First-principles data

1. amorphous SiO2 with 4.1 OH per nm², reaction O-H* + Ru(EtCp)2 → O-Ru(EtCp)* + EtCpH (Ru(EtCp)2 = bis(ethylcyclopentadienyl)ruthenium) at a full inhibitor layer of trimethoxy(phenyl)silane (bound by SiPh(OMe)3 + H* → SiC8H11O2* + CH4O; 2.1 per nm²), less one molecule per cell,, 1.45 nm² cell, gas at 10 Pa: transition-state theory on r2SCAN+rVV10 (remark: not checked against measurements; one patch of a glass that a learned potential made; the reference layer relaxed to a lower form; the slab has a lower form; with estimated vibrations) 250 °C desorption rate constant of the gaseous product, as log10(k/s⁻¹) 2.4
2. amorphous HfO2 with 6.7×10¹⁴ OH/cm², reaction O-H* + HfCl4 → O-HfCl3* + HCl at a full inhibitor layer of trichloro(propyl)silane (bound by Si(nPr)Cl3 + H* → SiC3H7Cl2* + HCl; 2.5 per nm²), less one molecule per cell,, 10 Pa gas pressure, 1.19 nm² cell: transition-state theory on r2SCAN+rVV10 (remark: not checked against measurements; one patch of a glass that a learned potential made; with estimated vibrations) 250 °C desorption rate constant of the gaseous product, as log10(k/s⁻¹) 12.4, log10 of the reaction probability per surface collision at 250 °C 0.0
3. OH/H-terminated Si(100)-(2×1) (one of each per dimer, all OH on the same side of the dimer row), reaction O-H* + MoOCl4 → O-MoOCl3* + HCl, 10 Pa gas pressure, 1.18 nm² cell: transition-state theory on HSE06-D3(BJ)//r2SCAN+rVV10 (remark: not checked against measurements; other bonds change too) 250 °C desorption rate constant of the gaseous product, as log10(k/s⁻¹) 12.8